With r2SCAN, we obtain for PbSiGe6C2 (space group Imm2) (1 + 1 superlattice) a formation enthalpy of 0.48 eV per atom.

With AM05, we obtain for HfRuSi (hafnium ruthenium silicide) (space group P$\bar{6}$m2) a formation enthalpy of -0.73 eV per atom.

Calculations on Ti6HfAl (space group P-3m1) (2 + 2 superlattice) with PBEsol yield a formation enthalpy of -0.11 eV per atom.

With PET-OMat-S (machine-learned potential), we obtain for Rb$_2$Cd$_2$SbBi (space group P4mm) a formation enthalpy of -0.35 eV per atom.

Calculations on intermetallic VRh (space group P4/mmm) with LDA (remark: doubtful: it includes the strain energy of another functional's geometry) yield a formation enthalpy of -0.36 eV per atom.

With r2SCAN, we obtain for Na$_2$TiAlTe$_4$ (sodium titanium aluminum telluride) (space group P$\bar{3}$m1) (2:2 superlattice) a formation enthalpy of -0.87 eV per atom.

Calculations on Mn$_4$BC (space group P4/mcc) (1:1 superlattice) with r2SCAN (remark: doubtful: it includes the strain energy of another functional's geometry) yield a formation enthalpy of 0.16 eV per atom.

Calculations on Sr$_4$CdInSi$_2$ (strontium cadmium indium silicide) (space group Pmm2) (2:2 superlattice) with LDA (remark: doubtful: it includes the strain energy of another functional's geometry) yield a formation enthalpy of -0.40 eV per atom.

Calculations on ordered Mg$_{0.75}$Zn$_{0.25}$Se (space group P$\bar{4}$3m) with vdW-DF2 yield a formation enthalpy of -1.26 eV per atom.

Calculations on intermetallic Ta$_3$W$_3$Au$_2$ (space group R32) (1:1 superlattice) with HSE06 yield a formation enthalpy of 0.19 eV per atom.

Calculations on aluminum monoselenide (AlSe) (space group Fm$\bar{3}$m) with MACE-MPA-0 (machine-learned potential) yield a formation enthalpy of -0.43 eV per atom.

With SevenNet-0 (machine-learned potential), we obtain for Au3InSb2 (space group I4/mmm) (remark: doubtful: it relaxed to a cell whose proportions differ from the given one's by over 8%) a formation enthalpy of -0.07 eV per atom.